DFT results

optB88-vdW//rev-vdW-DF2 gives the surface reaction IrCl(CO)3(ads) + SiH3(ads) → Ir(CO)3(ads) + SiH3Cl(ads) on Si-terminated IrSi(011) (lattice parameters b < a < c) (remark: the same calculation in rev-vdW-DF2 missed its lab check; only an estimate, as no saddle converged; further bonds break past the saddle) an activation energy E_a (reference: reactants adsorbed separately) of 0.92 eV.

r2SCAN on r2SCAN+rVV10 geometries predicts that one HF molecule in methylated silica glass (SiCOH) with equal numbers of methyl groups and Si atoms (simulation cell Si22C22O33H66) (diffusion bottleneck in a single cell, its center 1.2 Å from the closest atom of the guest-free glass, closest contact d(H–O) = 1.58 Å) (remark: not checked against measurements; the glass is a bond-switching model; one of the path's saddles is unconfirmed, so the barrier may be too low; a lower path may be missing) has a percolation barrier for permeation through the glass, measured from the free gas of -0.11 eV and a diffusion energy barrier ΔE_diff (top of the easiest pathway through the glass, with the lowest-energy site as zero) of 0.33 eV.

HSE predicts that interstitial O in FeSi-type RuSi [P213] has a d_NN(O–Si) at q = 0 of 1.71 Å.

CCSD(T)//ωB97X-D3(BJ) predicts that the reaction SiFCl2I(g) + e⁻ → SiCl2I(g) + F⁻(g) (remark: not checked against measurements) has a thermochemical threshold E_th(0 K) of 3.15 eV.

r2SCAN+rVV10 predicts that the reaction Hf* + CO(g) → Hf(CO)* at a top Hf atom (originally bonded to 6 F) on amorphous HfF4 (surface unit cell of 1.39 nm²) (remark: not checked against measurements; one site of one small amorphous model) has a reaction energy ΔE for taking up the ligand of -0.57 eV.

ωB97M-V//ωB97X-D3(BJ) gives the oxidative addition (OA) reaction between gaseous Ru(dmbd)(CO)2 and CH3CH2I that produces gaseous Ru(C2H5)(dmbd)I(CO)2 (dmbd: 2,3-dimethylbutadiene) (remark: this method missed its lab check on transition metals' reaction enthalpies) a molar reaction enthalpy Δ_rH at T = 298 K of -97.2 kJ/mol, a Δ_rG(100 °C, 1 bar) of -25.1 kJ/mol, a Δ_rG(200 °C, 1 bar) of -5.8 kJ/mol, a Δ_rG(300 °C, 1 bar) of 13.4 kJ/mol and a Δ_rG(400 °C, 1 bar) of 32.3 kJ/mol.

r2SCAN-D4//ωB97X-D3(BJ) predicts that gas-phase silyl group transfer between CuI and SiH4 producing Cu(SiH3) and HI (remark: not checked against measurements) has a molar reaction enthalpy Δ_rH at T = 298 K of 90.5 kJ/mol.

harmonic transition-state theory on RPBE//rev-vdW-DF2 predicts that the surface reaction MoF* + H* = Mo* + HF* on the (321) facet of Mo has a log₁₀(k_1/s⁻¹), forward step, per site with θ = 1 for each adsorbed reactant, T = 200 °C of -10.7, a log₁₀(k_1/s⁻¹), forward step, per site with θ = 1 for each adsorbed reactant, T = 300 °C of -6.6, a log₁₀(k_1/s⁻¹), forward step, per site with θ = 1 for each adsorbed reactant, T = 400 °C of -3.6 and a lg(k_rev/s⁻¹) at 300 °C, site-normalised, unit coverages of 10.9.

r2SCAN+rVV10 gives the reaction Ge2H6(g) → GeH3* + GeH3* (dissociative adsorption) at the two atoms of one dimer (bare Si and bare Si) on hydrogen-covered Si(001)-(2×1) surface, apart from the reaction site, with one arsenic atom in the nearest equivalent top-layer site that has no bond to the reaction site (As without H, 2.36 nm² supercell) a zero-point energy correction to the adsorption energy before reaction of 0.01 eV and a ZPE(product) − ZPE(separated reactants) of 0.03 eV.

ωB97M-V//ωB97X-D3(BJ) predicts that gaseous Ti(SiH3)(OMe)2 (name: dimethoxo(silyl)titanium) (remark: not checked against measurements; a ground state's spin is unsure) has an adiabatic ionisation potential (AIP) for forming the rearranged cation of 6.63 eV.

HISS predicts that N on O's site in amorphous In-Zn oxide (In:Zn = 1:2) (at an O site originally bonded to Zn at 1.95 Å, Zn at 1.98 Å, In at 2.17 Å, In at 2.28 Å) (remark: a learned potential made the glass; not checked against measurements, and a related check on crystals missed; a single hole may be bound too weakly; one site in one model) has a correlation energy U of 0.65 eV.

r2SCAN+rVV10 gives one CH4 molecule in amorphous SiO2 structure of typical density obtained via bond-switching moves (guest at the saddle point in one glass model's migration bottleneck, inside a ring with 8 Si and 8 O members, centred 2.13 Å from the nearest atom before gas insertion, tightest contact H to O 2.18 Å) (remark: the glass is a bond-switching model) a Bader charge q_mol of the molecule of 0.00 e, a length of the molecule's longest bond of 1.087 Å, a max. atomic displ. (host atoms) of 0.57 Å and an E_strain (glass) of 0.71 eV.